First-principles data

At the r2SCAN meta-GGA level, TlCuHfS3 (Cmcm) shows a calculated direct band gap with SOC of 1.06 eV.

At the r2SCAN meta-GGA level, monoclinic MgZn₂TeO₆ (C2/c, no. 15) (300 K) shows a lattice component of thermal conductivity (κ_l) of 3.9 W/(m K), a monoisotopic lattice thermal conductivity of 4.0 W/(m K), a lattice thermal conductivity at a grain size of 100 nm of 2.7 W/(m K), a lattice component of thermal diffusivity of 1.6 mm²/s, an isochoric volumetric heat capacity of 2.48 MJ/(m³ K) and a C_v-weighted anharmonic phonon linewidth as % of frequency of 2.6.

At the HSE06 + spin-orbit coupling level, p-type conduction in monoclinic LaCuS₂ (P2₁/c, no. 14) shows a maximum S²σ/τ at 300 K of 4.8 ×10¹⁰ W/(m K² s), a maximum S²σ/τ at 600 K of 15 ×10¹⁰ W/(m K² s) and a maximum S²σ/τ at 900 K of 26 ×10¹⁰ W/(m K² s).

At the r2SCAN meta-GGA level, monoclinic RbUO₃Cl (P2₁/m, no. 11) shows a calculated direct band gap of 2.10 eV and a calculated E_gap with SO coupling of 1.66 eV.

At the r2SCAN meta-GGA level, orthorhombic CaNbO₂N (Pmc2₁, no. 26) (remark: signs depend on the cell's orientation) shows an e15 component of the piezoelectric stress tensor of 1.82 C m⁻², an e24 component of the piezoelectric stress tensor of 2.66 C m⁻², an e31 component of the piezoelectric stress tensor of 0.73 C m⁻², an e32 component of the piezoelectric stress tensor of 3.27 C m⁻² and an e33 component of the piezoelectric stress tensor of 3.39 C m⁻².

According to r2SCAN meta-GGA, cubic Li₃GaN₂ (Ia3̄, no. 206) has a root-mean-square displacement of Li along one axis at 0 K of 0.077 Å, a root-mean-square displacement of Ga along one axis at 0 K of 0.036 Å and a root-mean-square displacement of N along one axis at 0 K of 0.054 Å.

According to r2SCAN meta-GGA, kyanite (Al₂SiO₅) (P1̄, no. 2) has an Al phonon band center of 427 cm⁻¹, a Si phonon band center of 601 cm⁻¹ and an O phonon band center of 556 cm⁻¹.

At the r2SCAN+U level, orthorhombic NiScGaO₄ (Imma, no. 74) (300 K) shows a median MFP of heat-carrying phonons of 190 nm, a median speed of heat-carrying phonons of 3.9 km/s and a median lifetime of heat-carrying phonons of 42 ps.